Calculated properties

PBE gives orthorhombic ordered Li₄Si₀.₅Ge₀.₅O₄ [Amm2, orthorhombic] an arithmetic mean of the Voigt and Reuss shear moduli of 52.64 GPa, a VRH-averaged elastic modulus E of 131.5 GPa, a largest normal-mode wavenumber at the simulation cell's Brillouin-zone center of 876.5 cm⁻¹, a ΔE_mix vs. Cmcm Li₄GeO₄ and Cmcm Li₄SiO₄ of 1.629 meV atom⁻¹, a Poisson's ratio νH in the Hill approximation of 0.249 and a vL (polycrystal) of 7.568 km/s.
PBEsol gives a neutral Fe-on-Mn antisite in MnFe3 [P4/mmm] (32-atom cell) an average outward breathing displacement of the defect's nearest neighbours of 0.000 Å and a maximum displacement of a host atom from its unrelaxed position of 0.015 Å.
PET-OMAD-S (machine-learned potential) predicts that a neutral N vacancy in TiTaCN [R3m] (28-atom cell, from the pure elements) has a ΔEf of 2.31 eV.
SevenNet-0+D3(BJ) (machine-learned potential) gives HfSnO4 [P21/m] an atomic volume of 11.7 Å³/atom.